DFT results

wurtzite AlN (P63mc), Pt on Al's site, charge -1, spin 1, about Cs symmetry, nucleus: N with 3 Al at 1.84 to 1.85 Å and 1 Pt at 2.17 Å, 2.17 Å from the atom with the most spin by HSE06 -> principal ¹⁴N hyperfine value (smallest in size) 6.74 MHz, principal ¹⁴N hyperfine value (middle in size) 7.76 MHz, principal ¹⁴N hyperfine value (largest in size) 19.6 MHz, core-polarization part of the isotropic ¹⁴N hyperfine coupling -4.25 MHz
bare Ru(0001), ordered monolayer of the carboxylic acid C8H8O2 (R-COOH → RCOO* + ½ H2, R = benzyl), 4.54 molecules per nm², 2 per cell by r2SCAN+rVV10 on rev-vdW-DF2 geometries (remark: not checked against measurements) -> reaction energy per molecule (from the uncoated surface and the gas, negative if favourable) -1.89 eV, work function of the uncoated surface 5.16 eV
reaction Rh(acac)(cod)* → Rh(acac)* + cod* on Rh(211), acac: acetylacetonate, cod: 1,5-cyclooctadiene by harmonic transition-state theory on r2SCAN+rVV10//rev-vdW-DF2 (remark: the same calculation in rev-vdW-DF2 missed its lab check on barriers; the barrier may be too low, as DFT didn't follow the whole path; the barrier may be far too high, as the path may not begin at the reactant's lowest pose; DFT didn't follow the whole path; the slab's lower magnetic state isn't used) -> log10 of the forward rate constant in s⁻¹ (200 °C) 6.5, log10 of the forward rate constant in s⁻¹ (300 °C) 7.8, log10 of the forward rate constant in s⁻¹ (400 °C) 8.6, log10 of the backward rate constant in s⁻¹ (300 °C, per site at unit coverages) 2.5
clean Si(001)-(2×1) with a top layer of Ge, neutral S atom on Si's site, A = 2.36 nm² per surface cell by rev-vdW-DF2//r2SCAN+rVV10 (remark: r2SCAN+rVV10 missed its lab check; may include the trapping of the dopant's carrier) -> segregation energy from the ninth atomic layer to the second atomic layer (negative if favourable) -1.49 eV, segregation energy from the ninth atomic layer to the third atomic layer (between the dimer rows) (negative if favourable) -0.28 eV, segregation energy from the ninth atomic layer to the third atomic layer (under a dimer row) (negative if favourable) -0.92 eV, segregation energy from the ninth atomic layer to the fourth atomic layer (between the dimer rows) (negative if favourable) -0.23 eV
MgO (Fm-3m), Sc on Mg's site next to interstitial H, charge +1, spin 1/2, about C3v symmetry, nucleus: Sc with 1 H at 1.93 Å and 6 O at 2.11 to 2.13 Å, part of the defect, 1.93 Å from the atom with the most spin by DD-PBE0 on HSE06 geometries (remark: this charge is never the stable one) -> net spin on the atom (in its Voronoi cell) 0.039 electrons
surface step SiH$_3$CH$_3$* → CH$_3$* + SiH$_3$* on Si-terminated tetragonal WSi$_2$(112) with a preadsorbed Si coverage of 14.5 nm⁻², in-plane cell area 1.24 nm² by harmonic transition-state theory on rev-vdW-DF2 (remark: this method missed its lab check on clean surfaces' barriers; the surface itself rearranges; the layer rearranges into a lower form than its reference; the search may have missed a lower arrangement of the layer) -> log10 of the reaction probability per collision from the gas (300 °C) -14.2
a-Al$_2$O$_3$ between two Mo(110) contacts (6.2 extra O/nm²), Mo atom (bonded to 1 O at 2.19 Å, 9 Mo at 2.61 to 3.12 Å and 1 Y at 3.46 Å; bonded to the added Y; in the electrode's outer plane) at Y on Al's site (2.4 Å into the amorphous Al2O3 from the electrode's outer plane) in a stack by LAK ΔSCF on r2SCAN geometries (remark: atoms' shifts narrowly missed their lab check; one small model of the interface; the stack has a lower, rebuilt form) -> core-level Mo 3d5/2 binding energy (from the Fermi level, calibrated to one measured line) 228.14 eV, core-level Mo 3d binding-energy shift (relative to the mean line inside the electrode without the defect) 0.02 eV
TiN(111) with a full monolayer of NH in the next-layer N positions, reaction N-H* + Ti(OiPr)4 → N-Ti(OiPr)3* + iPrOH (first ligand exchange), A = 0.93 nm² per surface cell by r2SCAN+rVV10 (remark: this method missed its lab check on barriers; a higher saddle may lie on the way; crowded by its periodic images) -> activation barrier (from the adsorbed state) 0.76 eV, transition-state energy (relative to the separated reactants) -0.50 eV, reverse barrier (from the adsorbed products) 0.01 eV
unsupported ($\bar{1}$01) nanosheet comprising 8 cationic layers of m-Hf$_{0.5}$Zr$_{0.5}$O$_2$ (P21/c), Hf/Zr alternating plane by plane, after adsorption of 1 NH$_3$ per side per 35 Å² cell by LDA on r2SCAN+rVV10 geometries (remark: not checked against measurements) -> surface energy (mean of both faces, relative to the crystal and free NH3 at 0 K) 0.90 J/m², energy relative to the bulk monoclinic (P21/c) phase and free NH3 at 0 K 246.1 meV per cation, energy change from the bare film (per NH3 taken up, negative if favorable) -1.482 eV
hydroxylated α-Al2O3(0001), with 5.1 terminal OH and 5.1 bridging OH per nm², O atom (bonded to H and C; accepting an H bond from O, donating an H bond to O) of intact adsorbed acetic acid, coverage 0.73 per nm² by PBEsol ΔSCF on r2SCAN+rVV10 geometries (remark: not checked against measurements; a bond of the surface opens) -> core-level O 1s binding-energy shift (relative to O bonded to H and C in gaseous AcOH) -0.29 eV
cubic diamond (carbon), Be-O pair (Be$_{C}$–O$_{C}$), spin-polarized, total moment 1 μB at charge state +1 and 0 μB at charge state 0 by r2SCAN + one-dimensional multiphonon theory with HSE06 coupling (remark: such values missed their lab check badly, and real capture can be far faster) -> direct multiphonon capture cross-section at 300 K (hole capture at charge 0) 2.6e-14 cm²
reaction WOF4(g) + 2 HCHO(g) → W(s) + CO2(g) + CO(g) + 4 HF(g) by rev-vdW-DF2 (remark: this method missed its lab check, putting depositions too far uphill) -> electronic reaction energy 2.14 eV, reaction free energy with each gas at 1 bar (200 °C) 0.27 eV, reaction free energy with each gas at 1 bar (300 °C) -0.12 eV, reaction free energy with each gas at 1 bar (400 °C) -0.50 eV
clean surface of InGaZnO$_4$ in the amorphous phase, C atom (in a molecule with no bond to the surface; bonded to 3 H and Si; C-Si 1.90 Å) of intact adsorbed SiMe4, at a coverage of 0.86/nm² by r2SCAN on r2SCAN+rVV10 geometries (remark: one small patch, and a learned potential made the glass) -> Bader charge of C (ground state) -0.73 e, Bader charge of C (with the core hole, counting its charge) -1.43 e, adsorbate's gain of Bader electrons with the core hole (which overstates the charge transfer) 0.14
zinc blende Al0.67Sc0.33N with Ca on 8.33% of the cation sites and Hf on 8.33% of the cation sites, stress-free, one quasi-random Al24Sc16Hf4Ca4N48 cell by HSE06 on r2SCAN+rVV10 geometries (remark: this method missed its lab check) -> calculated band gap (counting any defect levels) 3.01 eV
bare CoSi2(111), ending in a Si-Co-Si trilayer, ordered monolayer of the amine C8H19N (R-NH2 → RNH2*, R = octyl), 3.28 molecules/nm², 2 per cell by optB88-vdW on rev-vdW-DF2 geometries (remark: not checked against measurements) -> reaction energy per molecule (from the uncoated surface and the gas, negative if favourable) -1.60 eV
hydroxylated hexagonal La2O3(0001), with 10.0 OH per nm², reaction OH* + HCOOH → O2CH* + H2O (surface group's replacement), 1.20 nm² cell by ωB97M-V//r2SCAN+rVV10 (remark: not checked against measurements; the product isn't quite the equation's) -> reaction energy (from the separated reactants to the separated products) -0.94 eV, reaction energy (from the separated reactants to the adsorbed products, before desorption) -1.21 eV, desorption energy of the gaseous product 0.26 eV